Computed values

1. C₁₈H₂₀N₈O₂Pt in P-1: r2SCAN+rVV10 SOC-corrected cohesive energy 4.91 eV atom⁻¹
2. C5H16N2O10Te2V2 in P-1: r2SCAN+U+rVV10 ΔE_hull 171 meV atom⁻¹, crystal density 2.77 g/cm3, ΔE_f with SOC -0.842 eV atom⁻¹
3. cobalt iron selenide (CoFeSe₄) in P2/m: r2SCAN+rVV10 computed energy gap 0.00 eV
4. Ca-La-Sn compound CaLa₂Sn₉ in P4/mmm: r2SCAN optical dielectric constant (real part, 633 nm) -22, imaginary dielectric function ε_2(633 nm) 21
5. lithium barium iron nitride (Li₃BaFeN₃) in R-3: r2SCAN Ba quadrupolar coupling constant C_Q (absolute value) 85.7 MHz, highest Ba NQR frequency 42.8 MHz, V_zz(Fe) -8.53 ×10²¹ V/m², η of the EFG at Fe 0.00, V_zz(N) -1.67 ×10²¹ V/m², η of the EFG at N 0.20
6. Ba-Mg-Ag compound Ba₂MgAg₃ in Fmmm: r2SCAN ħω_p 3.85 eV, square root of the mean-square Fermi velocity 5.16 ×10⁵ m/s, ρλ 19.0 ×10⁻¹⁶ Ω m², smallest principal plasma frequency 2.97 eV, maximum plasma frequency 4.31 eV, electrical resistivity times electron mean free path (ρ·λ) for transport along the best axis 15.7 ×10⁻¹⁶ Ω m²
7. strontium calcium fluoride (SrCaF₄) in R-3m: r2SCAN conduction-band effective mass 0.55 m₀
8. InCa₃Sb₂N in Immm: r2SCAN+rVV10 ΔH_f -0.99 eV atom⁻¹
9. NaCd2Cl5 in Cmcm: r2SCAN+rVV10 V_zz(Na) -0.128 ×10²¹ V/m², η of the EFG at Na 0.49, Na quadrupolar coupling constant C_Q (absolute value) 0.321 MHz, highest Na NQR frequency 0.167 MHz, V_zz(Cd) 4.52 ×10²¹ V/m², η of the EFG at Cd 0.25
10. Ca-Au-Zn compound CaAu₆Zn in P4/mmm: r2SCAN unscreened free-carrier plasma energy ħω_p 5.27 eV, LSPR quality factor −ε′/ε″ (λ = 633 nm) 1.1, absorptance averaged over the solar spectrum in the opaque limit 31 %, visible transmittance T_vis at a film thickness of 10 nm 36 %, hyperbolic bandwidth 0.00 eV, mean imaginary part of the interband dielectric function from 800 to 2500 nm 43
11. Hf-Au compound HfAu₉ in C2/m: r2SCAN Hf 5d contribution to N(E_F) in states per eV per Hf atom 0.92, Au 5d contribution to N(E_F) in states per eV per Au atom 0.090
12. C₈H₁₂O₅ in P-1: r2SCAN + SOC spin-splitting energy ΔE (VB) 0.00 meV, valence-band spin-splitting coefficient α 0.00 eV Å, spin-orbit-induced spin splitting in the conduction band 0.00 meV, linear spin-splitting coefficient of the conduction band 0.00 eV Å
13. Sc₄PTe₃ in Cmmm: r2SCAN volume-normalised absorption cross-section of a small spherical particle in water over 400–700 nm 14 μm²/μm³, volume-normalised absorption cross-section of a small spherical particle in water over 700–1350 nm 10 μm²/μm³
14. AlTlSiO₄ in Pnma: r2SCAN elastic stiffness constant C11 62.4 GPa, elastic stiffness constant C12 24.1 GPa, elastic stiffness constant C13 17.0 GPa, elastic stiffness constant C22 188 GPa, elastic stiffness constant C23 83.9 GPa, elastic stiffness constant C33 176 GPa
15. cesium thorium uranium telluride (Cs₃ThU₂Te₆) in C2/m: r2SCAN+rVV10 total magnetic moment per atom 0.56 μB/atom
16. Y-Ti-Zn compound YTiZn₄ in F-43m: r2SCAN ΔH_f -0.30 eV atom⁻¹
17. C₇H₇BN₂O in P2₁/c: r2SCAN+rVV10 energy offset between the first and second valence bands 0.00 eV
18. C₅H₅AgN₂O₂ in P2₁/c: r2SCAN+rVV10 mean Bader basin volume V_Bader of Ag 20.1 Å³, mean Bader basin volume V_Bader of C 8.2 Å³, mean Bader basin volume V_Bader of O 15.2 Å³, mean Bader basin volume V_Bader of N 11.9 Å³, mean Bader basin volume V_Bader of H 5.1 Å³
19. Bi₂La₄PN₂ in C2/m: r2SCAN+rVV10 ΔH_f -1.38 eV atom⁻¹
20. CdMgSi₂P₄ in I-4: r2SCAN elastic stiffness constant C11 127 GPa, elastic stiffness constant C12 57.0 GPa, elastic stiffness constant C13 66.2 GPa, elastic stiffness constant C33 100 GPa, elastic stiffness constant C44 56.4 GPa, elastic stiffness constant C66 49.3 GPa
21. Rh-Mn-Al compound Rh₂MnAl in P4/mmm: r2SCAN total magnetic moment per atom 0.00 μB/atom
22. HfNTe in Pmmn: r2SCAN+rVV10 spectral position of the reflectivity minimum 450 nm, reflectivity at the dip 16 %
23. hafnium gallium nitride (Hf₂GaN) in R-3m: r2SCAN ε_2^inter(3 eV) 14, ε_2^inter(5 eV) 7.1
24. MnSnSb2O8 in Cmmm: r2SCAN+U elastic stiffness constant C44 69.5 GPa, elastic stiffness constant C55 109 GPa, elastic stiffness constant C66 37.2 GPa